First-principles data

According to r2SCAN meta-GGA, monoclinic calcium gallium germanide Ca8Ga2Ge [C2/m, monoclinic] has an elastic constant C11 of 44.0 GPa, an elastic constant C12 of 18.0 GPa, an elastic constant C13 of 14.4 GPa, an elastic constant C22 of 62.2 GPa, an elastic constant C23 of 19.8 GPa and an elastic constant C33 of 51.5 GPa.
At the r2SCAN+rVV10 level, monoclinic Nb2PtSe2S4 [C2/m, monoclinic] shows an elastic constant C46 of -2.0 GPa.
At the r2SCAN+rVV10 level, CuSnTe2 [P2/m] shows an elastic constant C46 of 0.3 GPa.
According to r2SCAN meta-GGA, tetragonal scandium rhodium iridium carbide Sc2Rh4Ir2C [I4/mmm, tetragonal] has an elastic constant C11 of 394 GPa, an elastic constant C12 of 140 GPa, an elastic constant C13 of 179 GPa, an elastic constant C33 of 386 GPa, an elastic constant C44 of 141 GPa and an elastic constant C66 of 96.6 GPa.
According to r2SCAN+rVV10, monoclinic C12H16CdK2N12O16 [C2/m, monoclinic] has an elastic constant C46 of 5.6 GPa.
According to r2SCAN+rVV10, trigonal palladium oxide PdO2 [P-3m1, trigonal] has an elastic constant C11 of 348 GPa, an elastic constant C12 of 94.3 GPa, an elastic constant C13 of 37.3 GPa, an elastic constant C33 of 51.1 GPa, an elastic constant C44 of 24.1 GPa and an elastic constant C14 of -17.5 GPa.
According to r2SCAN+rVV10, orthorhombic barium europium magnesium antimonide BaEuMgSb2 [Cmc21, orthorhombic] has an elastic constant C44 of 16.3 GPa, an elastic constant C55 of 30.5 GPa and an elastic constant C66 of 36.7 GPa.
According to r2SCAN+U, Co2Fe3P6TeO24 [P1] has an elastic constant C45 of -2.3 GPa, an elastic constant C46 of 1.5 GPa and an elastic constant C56 of 6.1 GPa.
According to r2SCAN+U, Ca3CoAl4O10 [Pca21] has an elastic constant C44 of 60.3 GPa, an elastic constant C55 of 56.3 GPa and an elastic constant C66 of 47.5 GPa.
According to r2SCAN meta-GGA, orthorhombic Sc-Hf compound ScHf [Pmmn, orthorhombic] has an elastic constant C44 of 46.0 GPa, an elastic constant C55 of 45.9 GPa and an elastic constant C66 of 41.1 GPa.
At the r2SCAN+rVV10 level, monoclinic sodium aluminum telluride Na3AlTe3 [P21/c, monoclinic] shows an elastic constant C11 of 31.9 GPa, an elastic constant C12 of 11.2 GPa, an elastic constant C13 of 14.6 GPa, an elastic constant C22 of 30.8 GPa, an elastic constant C23 of 14.2 GPa and an elastic constant C33 of 32.8 GPa.
At the r2SCAN+rVV10 level, CH3O7PrS [P43] shows an elastic constant C16 of 3.0 GPa.
According to r2SCAN meta-GGA, hexagonal Y-Pd-Pt-In compound Y3Pd2PtIn3 [P-62m, hexagonal] has an elastic constant C11 of 136 GPa, an elastic constant C12 of 84.4 GPa, an elastic constant C13 of 88.6 GPa, an elastic constant C33 of 105 GPa and an elastic constant C44 of 43.6 GPa.
According to r2SCAN+rVV10, orthorhombic BaBr2 [Pnma, orthorhombic] has an elastic constant C11 of 43.1 GPa, an elastic constant C12 of 23.6 GPa, an elastic constant C13 of 20.6 GPa, an elastic constant C22 of 41.7 GPa, an elastic constant C23 of 25.4 GPa and an elastic constant C33 of 54.9 GPa.
At the r2SCAN meta-GGA level, Ti6In2S [P-62m] shows an elastic constant C11 of 172 GPa, an elastic constant C12 of 75.3 GPa, an elastic constant C13 of 102 GPa, an elastic constant C33 of 149 GPa and an elastic constant C44 of 75.9 GPa.
At the r2SCAN meta-GGA level, VAl5 [P6322] shows an elastic constant C11 of 192 GPa, an elastic constant C12 of 62.3 GPa, an elastic constant C13 of 54.9 GPa, an elastic constant C33 of 209 GPa and an elastic constant C44 of 81.2 GPa.
At the r2SCAN meta-GGA level, monoclinic Fe-Ni-Rh compound FeNi3Rh2 [C2/m, monoclinic] shows an elastic constant C46 of -13.6 GPa.
According to r2SCAN meta-GGA, orthorhombic zirconium palladium arsenide ZrPdAs [Pmmn, orthorhombic] has an elastic constant C44 of 56.7 GPa, an elastic constant C55 of 79.3 GPa and an elastic constant C66 of 72.0 GPa.
According to r2SCAN+rVV10, CsHf2Br9 [P2/c] has an elastic constant C11 of 23.0 GPa, an elastic constant C12 of 6.8 GPa, an elastic constant C13 of 11.3 GPa, an elastic constant C22 of 22.7 GPa, an elastic constant C23 of 6.9 GPa and an elastic constant C33 of 26.4 GPa.
According to r2SCAN+rVV10, SrCaCo [C2/m] has an elastic constant C46 of -3.5 GPa.
According to r2SCAN meta-GGA, tetragonal lanthanum yttrium indium oxide LaY2InO [P4/mmm, tetragonal] has an elastic constant C11 of 133 GPa, an elastic constant C12 of 69.6 GPa, an elastic constant C13 of 40.4 GPa, an elastic constant C33 of 144 GPa, an elastic constant C44 of 36.3 GPa and an elastic constant C66 of 61.2 GPa.
According to r2SCAN meta-GGA, orthorhombic Tb-Fe-Al compound TbFe2Al10 [Cmcm, orthorhombic] has an elastic constant C11 of 210 GPa, an elastic constant C12 of 48.8 GPa, an elastic constant C13 of 47.2 GPa, an elastic constant C22 of 235 GPa, an elastic constant C23 of 44.3 GPa and an elastic constant C33 of 200 GPa.
According to r2SCAN meta-GGA, thortveitite-type Mg2As2O7 has an elastic constant C44 of 85.2 GPa, an elastic constant C55 of 58.1 GPa, an elastic constant C66 of 46.5 GPa, an elastic constant C15 of 17.9 GPa, an elastic constant C25 of 10.3 GPa and an elastic constant C35 of 4.8 GPa.
According to r2SCAN+rVV10, orthorhombic lanthanum gold oxide La5Au2O2 [Fmmm, orthorhombic] has an elastic constant C11 of 105 GPa, an elastic constant C12 of 47.7 GPa, an elastic constant C13 of 62.8 GPa, an elastic constant C22 of 99.5 GPa, an elastic constant C23 of 62.2 GPa and an elastic constant C33 of 107 GPa.
At the r2SCAN+rVV10 level, monoclinic barium calcium aluminum phosphide Ba2CaAl2P4 [C2/m, monoclinic] shows an elastic constant C46 of 3.4 GPa.
According to r2SCAN meta-GGA, orthorhombic calcium copper aluminum silicide CaCu2AlSi [Imm2, orthorhombic] has an elastic constant C11 of 162 GPa, an elastic constant C12 of 34.9 GPa, an elastic constant C13 of 64.0 GPa, an elastic constant C22 of 140 GPa, an elastic constant C23 of 75.2 GPa and an elastic constant C33 of 143 GPa.
According to r2SCAN+U, MnFeF5·2H2O [Imma] has an elastic constant C11 of 140 GPa, an elastic constant C12 of 53.6 GPa, an elastic constant C13 of 36.9 GPa, an elastic constant C22 of 86.4 GPa, an elastic constant C23 of 35.6 GPa and an elastic constant C33 of 67.0 GPa.
According to r2SCAN meta-GGA, orthorhombic TaO(AsO4) [Pnma, orthorhombic] has an elastic constant C44 of 71.7 GPa, an elastic constant C55 of 29.3 GPa and an elastic constant C66 of 23.4 GPa.
According to r2SCAN meta-GGA, monoclinic magnesium cadmium sulfide MgCdS2 [C2/m, monoclinic] has an elastic constant C44 of 17.1 GPa, an elastic constant C55 of 24.7 GPa, an elastic constant C66 of 23.1 GPa, an elastic constant C15 of -0.3 GPa, an elastic constant C25 of -13.4 GPa and an elastic constant C35 of -1.4 GPa.
At the r2SCAN meta-GGA level, tetragonal La-Cu-Zn-Al compound La2CuZn3Al4 [P-4m2, tetragonal] shows an elastic constant C11 of 149 GPa, an elastic constant C12 of 34.2 GPa, an elastic constant C13 of 58.7 GPa, an elastic constant C33 of 126 GPa, an elastic constant C44 of 51.7 GPa and an elastic constant C66 of 48.0 GPa.
At the r2SCAN meta-GGA level, monoclinic FeSbTe [P21/c, monoclinic] shows an elastic constant C11 of 184 GPa, an elastic constant C12 of 28.9 GPa, an elastic constant C13 of 21.8 GPa, an elastic constant C22 of 192 GPa, an elastic constant C23 of 24.6 GPa and an elastic constant C33 of 154 GPa.
At the r2SCAN meta-GGA level, triclinic Zn-Ga-Al compound ZnGa3Al [P-1, triclinic] shows an elastic constant C24 of 5.8 GPa, an elastic constant C25 of -2.1 GPa, an elastic constant C26 of -9.2 GPa, an elastic constant C34 of 18.1 GPa, an elastic constant C35 of -3.0 GPa and an elastic constant C36 of 0.2 GPa.